Q: What does DFT-r2SCAN give for Ga2CoY [#65]?
A: The Y 4d partial density of states at the Fermi level per eV per Y atom is 0.53, the Co 3d partial density of states at the Fermi level per eV per Co atom is 0.67, the Ga 4s partial density of states at the Fermi level per eV per Ga atom is 0.009 and the Ga 4p partial density of states at the Fermi level per eV per Ga atom is 0.31.

Task: estimate the DFT-r2SCAN result for CuCo2Nb [#123].
Answer: Nb 4d partial density of states at the Fermi level per eV per Nb atom 0.16, Co 3d partial density of states at the Fermi level per eV per Co atom 0.14 and Cu 3d partial density of states at the Fermi level per eV per Cu atom 0.045

Task: estimate the DFT-r2SCAN result for Pd7La3B2 [#166].
Answer: La 5d partial density of states at the Fermi level per eV per La atom 0.88, La 4f partial density of states at the Fermi level per eV per La atom 0.11, Pd 4d partial density of states at the Fermi level per eV per Pd atom 0.28 and B 2p partial density of states at the Fermi level per eV per B atom 0.41

Q: What does DFT-r2SCAN give for Sn2PtSrSi [#107]?
A: The Sr 4d partial density of states at the Fermi level per eV per Sr atom is 0.16, the Pt 5d partial density of states at the Fermi level per eV per Pt atom is 0.17, the Sn 5s partial density of states at the Fermi level per eV per Sn atom is 0.045, the Sn 5p partial density of states at the Fermi level per eV per Sn atom is 0.25 and the Si 3p partial density of states at the Fermi level per eV per Si atom is 0.30.

Q: What does DFT-r2SCAN give for Zn3ZrSc [#63]?
A: The Sc 3d partial density of states at the Fermi level per eV per Sc atom is 1.23, the Zr 4d partial density of states at the Fermi level per eV per Zr atom is 1.59 and the Zn 3d partial density of states at the Fermi level per eV per Zn atom is 0.021.

Task: estimate the DFT-r2SCAN result for Ir3TiSc2 [#65].
Answer: Sc 3d partial density of states at the Fermi level per eV per Sc atom 0.30, Ti 3d partial density of states at the Fermi level per eV per Ti atom 0.65 and Ir 5d partial density of states at the Fermi level per eV per Ir atom 0.54

Task: estimate the DFT-r2SCAN result for La3Ag6In5 [Immm].
Answer: La 5d partial density of states at the Fermi level per eV per La atom 1.25, La 4f partial density of states at the Fermi level per eV per La atom 0.12, Ag 4d partial density of states at the Fermi level per eV per Ag atom 0.078, In 5s partial density of states at the Fermi level per eV per In atom 0.056 and In 5p partial density of states at the Fermi level per eV per In atom 0.71

Q: What does DFT-r2SCAN give for VLaAs3 [#57]?
A: The La 5d partial density of states at the Fermi level per eV per La atom is 0.20, the La 4f partial density of states at the Fermi level per eV per La atom is 0.069, the V 3d partial density of states at the Fermi level per eV per V atom is 0.82, the As 4s partial density of states at the Fermi level per eV per As atom is 0.020 and the As 4p partial density of states at the Fermi level per eV per As atom is 0.20.

Q: What does DFT-r2SCAN give for Sn2Pt2AcLi [#164]?
A: The Ac 6d partial density of states at the Fermi level per eV per Ac atom is 0.75, the Ac 5f partial density of states at the Fermi level per eV per Ac atom is 0.10, the Pt 5d partial density of states at the Fermi level per eV per Pt atom is 0.28, the Sn 5s partial density of states at the Fermi level per eV per Sn atom is 0.031 and the Sn 5p partial density of states at the Fermi level per eV per Sn atom is 0.67.

Q: What does DFT-r2SCAN give for ZnZr2N [#63]?
A: The Zr 4d partial density of states at the Fermi level per eV per Zr atom is 0.78, the Zn 3d partial density of states at the Fermi level per eV per Zn atom is 0.021 and the N 2p partial density of states at the Fermi level per eV per N atom is 0.066.

Q: What does DFT-r2SCAN give for Zn2Hf3Sc2 [#160]?
A: The Sc 3d partial density of states at the Fermi level per eV per Sc atom is 0.67, the Hf 5d partial density of states at the Fermi level per eV per Hf atom is 0.47 and the Zn 3d partial density of states at the Fermi level per eV per Zn atom is 0.011.

Q: What does DFT-r2SCAN give for Ca3Sr12Ba [#123]?
A: The Ba 5d partial density of states at the Fermi level per eV per Ba atom is 1.17, the Sr 4d partial density of states at the Fermi level per eV per Sr atom is 0.66 and the Ca 3d partial density of states at the Fermi level per eV per Ca atom is 0.38.

Q: What does DFT-r2SCAN give for Al4Ag4Ca [#87]?
A: The Ca 3d partial density of states at the Fermi level per eV per Ca atom is 0.28, the Ag 4d partial density of states at the Fermi level per eV per Ag atom is 0.024 and the Al 3p partial density of states at the Fermi level per eV per Al atom is 0.19.

Task: estimate the DFT-r2SCAN result for Ru6LaCaB4 [#47].
Answer: Ca 3d partial density of states at the Fermi level per eV per Ca atom 0.16, La 5d partial density of states at the Fermi level per eV per La atom 0.14, La 4f partial density of states at the Fermi level per eV per La atom 0.068, Ru 4d partial density of states at the Fermi level per eV per Ru atom 1.09 and B 2p partial density of states at the Fermi level per eV per B atom 0.18

Q: What does DFT-r2SCAN give for Mg3Ni8In [R3m]?
A: The Ni 3d partial density of states at the Fermi level per eV per Ni atom is 1.03, the In 5s partial density of states at the Fermi level per eV per In atom is 0.25 and the In 5p partial density of states at the Fermi level per eV per In atom is 0.31.

Q: What does DFT-r2SCAN give for NbCa3O6 [#14]?
A: The Ca 3d partial density of states at the Fermi level per eV per Ca atom is 0.032, the Nb 4d partial density of states at the Fermi level per eV per Nb atom is 0.015 and the O 2p partial density of states at the Fermi level per eV per O atom is 0.46.